According to GGA-PBEsol, Ca2BiI [R-3m] (on the lattice of Sr2BiI) has a CBM effective mass of 0.16 m₀.
According to TASK, In2Al3As4Sb [Imm2, orthorhombic] (remark: doubtful) has a hole eff. mass (directional harmonic avg.) of 0.393 m₀.
At the EV93 level, RuCu5Al [R3m, rhombohedral] shows an electronic DOS in a window of about ±0.2 eV centered on the Fermi energy of 0.610 states/eV per atom.
According to r²SCAN, La8Pd2Se2S3O [C2/m, monoclinic] has a volume per atom of 25.9 Å³/atom.